Simulation summary

fluorine incorporated in place of oxygen in an amorphous In-Zn-O network (In-to-Zn ratio of 2 to 1), at the oxygen site with four indium nearest neighbours at 2.07, 2.15, 2.23 and 2.52 Å prior to defect formation by r2SCAN (remark: a learned potential made the glass; not checked against measurements; one site in one model) -> Fermi level, counted upwards from the conduction band minimum, at which the ion takes two electrons and parts into a neutral O vacancy and a distant ion (charge +1) 0.84 eV
amorphous In-Ga mixed oxide with a molar In-to-Ga ratio of 1:2, O atom (bonded to 3 Ga; 3.68 Å from the defect) at interstitial H (charge -1; as a hydroxyl; nearest metals Ga at 2.5 Å, In at 2.7 Å, Ga at 2.8 Å, Ga at 3.0 Å and In at 3.1 Å) by LAK on r²SCAN geometries (remark: such values missed their lab check; a learned potential made the glass; metals trap two of the electrons, and in HSE06 such forms are almost never as stable as charge +1) -> nuclear quadrupole coupling constant C_Q of ¹⁷O 5.61 MHz
interstitial V in amorphous Ni<sub>55</sub>W<sub>45</sub>, geometry-optimized from the largest cavities, site average by PBEsol on r²SCAN geometries (remark: the same calculation in r2SCAN missed its lab check; a learned potential made the glass; single hops understate the barrier to diffusion) -> energy barrier of the most facile single hop 2.46 eV
(2×1) phase of H-covered Ge(001), reaction SiH3CH3(g) + H* → SiH2CH3* + H2(g) (exchange with a surface group; the two bonds swap partners) at a surface Ge atom, slab model with a 2.56 nm² lateral cell by ωB97M-V//r²SCAN+rVV10 with a CCSD(T) cluster correction (remark: not checked against measurements) -> pre-reaction adsorption energy, negative when bound -0.33 eV, E(separated products) − E(separated reactants) -0.34 eV, reaction energy from separated reactants to adsorbed products, before desorption -0.38 eV, E<sub>des</sub> of the gaseous product 0.03 eV
Cu (Fm-3m), ordered alloy with Ir on 1 of 16 Cu sites, neutral Cu15Ir cell of symmetry Im-3m, in tension along [110], other stresses relaxed by PBEsol (remark: not checked against measurements; earlier instabilities weren't tested) -> ideal tensile strength σ<sub>ideal</sub> at the first Cauchy stress maximum 5.89 GPa, engineering tensile strain at peak stress 7.5 %, Δσ<sub>ideal</sub>/σ<sub>ideal</sub>(pure host) 3.9 %
RuCl_ad → Ru_ad + Cl_ad on RuAl (110) (Al/Ru termination) by r²SCAN+rVV10//rev-vdW-DF2 (remark: the same calculation in rev-vdW-DF2 missed its lab check; the slab's lower magnetic state isn't used) -> activation energy from the adsorbed reactant 0.55 eV
amorphous In-Ga-Zn oxide (In:Ga:Zn = 3:1:2), Zn atom (bonded to 4 O; 3.58 Å from the defect) at an O vacancy holding one H (charge -1; as H on metal; the missing O was bonded to 1 In, 1 Ga and 2 Zn; nearest metals Ga at 2.0 Å, Zn at 2.1 Å, Zn at 2.1 Å, In at 2.5 Å and Ga at 3.3 Å) by HSE06 on r²SCAN geometries (remark: such values missed their lab check; a learned potential made the glass; it may ionize in a larger cell; metals trap two of the electrons, and in HSE06 such forms are almost never as stable as charge +1) -> ⁶⁷Zn C_Q -21.6 MHz
α-Al2O3 (R-3c), C on Al's site next to a vacancy of O, net spin 1 μB at charge +2 and 0 μB at charge +1 by r2SCAN (remark: one charge is never the lowest (negative U); this method missed its lab check) -> ε(2+/1+) − E<sub>v</sub> 1.79 eV, E<sub>c</sub> − ε(2+/1+) 5.36 eV
interstitial Y in amorphous Zr<sub>2</sub>Al<sub>2</sub>O<sub>7</sub>, E<sub>F</sub> at midgap by PBEsol on r²SCAN geometries (remark: not checked against measurements; a learned potential made the glass) -> most stable charge state 3 e
Ge on W's site in amorphous W2C, mean over sites by PBEsol on r²SCAN geometries (remark: not checked against measurements; a learned potential made the glass; only 2 sites gave a value; sites were chosen for an easy hop of the host's atom) -> barrier to jump into a neighbouring W vacancy 0.53 eV
thermal ALD of CuAl on Al/Cu-terminated η2-CuAl(001) (axes b < c < a) from [CuI]3, then AlH3(N(CH3)3), doses: 10 Pa for 2 s then 100 Pa for 10 s, with 5 s purges by a mean-field microkinetic model on r²SCAN+rVV10//rev-vdW-DF2 (worse than guessing on published processes) (remark: this model missed its lab check; growth may be false or begin too cold, as the functionals may put it too far downhill; growth from the precursor alone may be false; growth, off the film's composition; the co-reactant alone keeps depositing its own metal) -> net Al GPC at 100 °C 0.00 atoms/nm², net Cu GPC at 100 °C 1.4 atoms/nm²
single Zr adatom at a densely packed step edge of Mo(110) by RPBE (remark: the same calculation in r2SCAN+rVV10 missed its lab check on barriers) -> upper-terrace surface diffusion activation energy, hop mechanism 0.269 eV, E<sub>a</sub> for hopping along the step foot 0.453 eV, interlayer hopping barrier E<sub>a</sub>, upper step edge → lower terrace 1.331 eV, excess energy of the hop-down transition state over the terrace-hop transition state 1.414 eV, interlayer diffusion barrier by the exchange (push-out) mechanism, from the upper step edge 0.873 eV, Ehrlich–Schwoebel barrier for exchange (step-descent saddle energy minus terrace saddle energy) 0.956 eV
polar Pca2₁ Hf<sub>0.5</sub>Zr<sub>0.5</sub>O<sub>2</sub> containing Sc on 12.5% of cation sites together with compensating O-site vacancies on 3.12% of O sites, (001) film, 0% biaxial strain, Hf<sub>14</sub>Zr<sub>14</sub>Sc<sub>4</sub>O<sub>62</sub> SQS cell, homogeneous polarization switching via the tetragonal phase by r²SCAN+rVV10 -> average anion displacement relative to the cations 0.463 angstrom, Z* of an anion averaged over its travel -1.96 e
O-site C near the a-HfO<sub>2</sub>/a-InGaZnO<sub>4</sub> interface, a-InGaZnO<sub>4</sub> side of interface 1, d = 6.1 Å by HISS (remark: one site in one model; shallow levels aren't counted; includes a wider rearrangement of the stack) -> lowest-formation-energy charge state across the whole amorphous InGaZnO<sub>4</sub> band gap 6 e
monoclinic HfO<sub>2</sub>, Nb<sub>Hf</sub>-Sn<sub>Hf</sub> complex, charge -2, spin 1/2, about C1 symmetry, nucleus: Sn with 3 O at 2.15 to 2.25 Å, part of the defect, 3.22 Å from the atom with the most spin by r²SCAN on HSE06 geometries (remark: the isotropic part lacks core polarization) -> isotropic ¹¹⁹Sn hyperfine coupling constant A<sub>iso</sub> 423 MHz, axial component b of the tin-119 hyperfine tensor (A∥ = A<sub>iso</sub> + 2b) -1.03 MHz
a-InGaZnO (In:Ga:Zn = 1:3:2), O atom (bonded to 2 Ga and 1 Zn; 2.87 Å from the defect) at an O vacancy holding two H (charge 0; as two H on metals; the missing O was bonded to 1 Ga and 3 Zn; nearest metals Zn at 1.7 Å, Zn at 2.0 Å, Ga at 2.3 Å, Zn at 2.9 Å and Ga at 3.2 Å) by HSE06 on r²SCAN geometries (remark: such values missed their lab check; a learned potential made the glass) -> nuclear quadrupole coupling constant C_Q of ¹⁷O 4.14 MHz
amorphous In-Ga mixed oxide with a molar In-to-Ga ratio of 1:1, O atom (bonded to 1 In and 2 Ga; 2.77 Å from the defect) at an O vacancy with one H 3.7 Å away (charge -1; as H on metal; the missing O was bonded to 1 In and 2 Ga; the metals nearest to the vacant site are In at 1.5 Å, In at 2.0 Å, In at 2.4 Å, In at 3.3 Å and Ga at 3.3 Å) by r2SCAN (remark: not checked against measurements; a learned potential made the glass; it may ionize in a larger cell; metals trap two of the electrons, and in HSE06 such forms are almost never as stable as charge +1; without the cell's charged background, about 0.2 eV higher per unit of positive charge; with the core hole its sign may differ) -> ΔE<sub>B</sub>(O 1s, initial state) with respect to the pristine-film O average -0.02 eV, initial-state ΔBE(O 1s) vs. the same atom without the defect -0.04 eV
otherwise H-terminated Si(110), band of the antisymmetric Sn-H stretch of SnH3 bonded to Si (one mode per cell) at the reacting site after the step SnH4(g) → SnH3* + H* (at two bonded surface atoms (bare Si and bare Si)), computational cell 1.3 nm² in area by r²SCAN+rVV10 (remark: not checked against measurements; the product may have lower forms) -> surface-normal component of the infrared intensity per cell 0.5 km/mol
wurtzite OZn, Ga<sub>Zn</sub>-N<sub>O</sub> complex, charge +1, spin 1/2, about Cs symmetry, nucleus: O with 4 Zn at 1.94 to 2.03 Å, 3.16 Å from the atom with the most spin by HSE06 -> ¹⁷O isotropic hyperfine coupling constant -9.67 MHz, ¹⁷O dipolar hyperfine coupling T (A∥ = a<sub>iso</sub> + 2T) -8.98 MHz, C<sub>Q</sub>(¹⁷O) -0.98 MHz, electric field gradient asymmetry parameter 0.17, site spin magnetisation (Voronoi-cell integration) 0.051 electrons, net s-electron spin within the atom's projector augmented-wave sphere 0.002 electrons
first transition state in the aqueous cleavage of the Si-H bond of SiH3-H by F⁻ with NH4⁺, 3 further explicit waters, etchant at 1 mol/L, its parts already together, associative path; at this point: Si-F forms by ωB97M-V/SMD//B3LYP-D4 -> Wiberg bond index of the Si–H bond to the leaving group 0.94, net atomic charge of the silicon centre from intrinsic atomic orbitals 0.64 e, net atomic charge of the leaving H from IAO population analysis -0.17 e, WBI of the forming Si–F bond 0.18
Al:Hf<sub>0.75</sub>Zr<sub>0.25</sub>O<sub>2</sub> in the non-polar Pbcn phase, with Al on 6.25% of cation sites and compensating V_O on 1.56% of O sites, zero stress, one Hf<sub>23</sub>Zr<sub>7</sub>Al<sub>2</sub>O<sub>63</sub> special quasirandom structure (SQS) by HSE06 on r²SCAN+rVV10 geometries (remark: not checked against measurements) -> ΔE vs. Pca2_1 4.6 meV per formula unit
a-InGaZnO (In:Ga:Zn = 1:2:1), O atom (bonded to 1 In and 2 Ga at 1.85 to 2.11 Å), no defects, quench #8 by HSE06 on r²SCAN geometries (remark: such values missed their lab check; a learned potential made the glass) -> nuclear quadrupole coupling constant C_Q of ¹⁷O 5.17 MHz
the reaction NbI5* + H* → NbI4* + HI* on Si-terminated NbSi2(10-12) precovered with 9.8 H per nm², 1.53 nm² cell by harmonic transition-state theory on r²SCAN+rVV10//rev-vdW-DF2 (remark: the same calculation in rev-vdW-DF2 missed its lab check on clean surfaces' barriers; the surface itself rearranges; the layer rearranges into a higher form than its reference, and a lower one may exist; the barrier may be too high, as the path starts above the reactants' lowest state; may be too fast, as any rise to the separated fragments isn't counted) -> log10 k<sub>fwd</sub> (s⁻¹ per site, unit coverages) at 200 °C -5.8, log10 k<sub>fwd</sub> (s⁻¹ per site, unit coverages) at 300 °C -2.4, log10 k<sub>fwd</sub> (s⁻¹ per site, unit coverages) at 400 °C -0.1
a-InGaZnO (In:Ga:Zn = 3:1:1), Zn atom (bonded to 4 O; 2.20 Å from the defect) at an O vacancy holding one H (charge -1; as H on metal; the missing O was bonded to 3 In and 1 Zn; nearest metals In at 2.0 Å, Zn at 2.2 Å, In at 2.3 Å, In at 2.3 Å and Ga at 3.0 Å) by r2SCAN (remark: such values missed their lab check; a learned potential made the glass; it may ionize in a larger cell; metals trap two of the electrons, and in HSE06 such forms are almost never as stable as charge +1; includes a lasting rearrangement of the glass) -> ⁶⁷Zn C_Q -27.1 MHz, quadrupolar asymmetry parameter η<sub>Q</sub> 0.83